Simulation summary

* Ti₃GeO₈ in Cm, (100) in-plane biaxial strain of -3%: revPBE theoretical direct gap E_g,dir 2.779 eV
* Sr2PbMgNb2O9 in P-3m1: HSE06@PBE theoretical direct gap E_g,dir 4.857 eV